{"formula": "NiTaP", "sg": "#62", "xc": "r2SCAN", "net magnetization [μB/atom]": 0.00}
{"formula": "ThFe2B2", "sg": "I4/mmm", "xc": "r2SCAN", "net magnetization [μB/atom]": 0.00}
{"formula": "GaZnLiS2", "sg": "#160", "xc": "r2SCAN", "net magnetization [μB/atom]": 0.00}
{"formula": "GaBN2", "sg": "R-3m", "xc": "HSE06", "net magnetization [μB/atom]": 0.00}
{"formula": "InPr3O", "sg": "#221", "xc": "r2SCAN", "remark": "4f moments left out", "net magnetization [μB/atom]": 0.00}
{"formula": "CsAu2GaAl", "sg": "P4/nmm", "xc": "r2SCAN", "net magnetization [μB/atom]": 0.00}
{"formula": "Hf2PtSe4S2", "sg": "#12", "xc": "r2SCAN+D4", "net magnetization [μB/atom]": 0.00}
{"formula": "Sc5Rh4Cd7", "sg": "P4/mmm", "xc": "r2SCAN", "net magnetization [μB/atom]": 0.00}
{"formula": "Li5Ir2AlSi2", "sg": "R-3m", "xc": "PBE", "net magnetization [μB/atom]": 0.00}
{"formula": "ordered Cs0.5Na0.5BeCl3", "sg": "#1", "xc": "r2SCAN+rVV10", "net magnetization [μB/atom]": 0.00}
{"formula": "YSeBr", "sg": "#59", "xc": "r2SCAN+rVV10", "net magnetization [μB/atom]": 0.00}
{"formula": "AuK2CsO2", "sg": "#58", "xc": "r2SCAN", "net magnetization [μB/atom]": 0.00}
{"formula": "Fe2CaP2", "sg": "#139", "xc": "r2SCAN", "net magnetization [μB/atom]": 0.00}
{"formula": "Ti2InSc2N3", "sg": "#156", "xc": "PBEsol", "net magnetization [μB/atom]": 0.00}
{"formula": "ScFeRh2", "sg": "Fm-3m", "xc": "r2SCAN", "net magnetization [μB/atom]": 1.15}
{"formula": "GaCoLa2O6", "sg": "#148", "xc": "PBEsol", "net magnetization [μB/atom]": 0.00}